| Compound | Space group | Method | Remark | Formation energy per atom [eV per atom] |
|---|---|---|---|---|
| ZrTi2Mo | P4/mmm, No. 123 | r2SCAN meta-GGA | - | -0.02 |
| AlTaNi2 | P4/mmm | SevenNet-l3i5 (machine-learned potential) | - | -0.42 |
| Y4O3 | I4/mmm | DFT (PBEsol) | - | -2.55 |
| Cu3AgCd2Si2Te8 | C2, No. 5 | DFT (PBEsol) | - | -0.10 |
| ordered La2Sn0.5Si0.5Ge2 | P4/m, No. 83 | PET-OMat-S (machine-learned potential) | - | -0.72 |
| Ga5AlN3P3 | Cm | DFT-LDA | doubtful: it includes the strain energy of another functional's geometry | -0.58 |
| MnRhCoAl | F-43m | RPA@PBEsol | doubtful: it includes the strain energy of another functional's geometry | -0.51 |
| SrAuGe3 | I4mm, No. 107 | r2SCAN meta-GGA | - | -0.41 |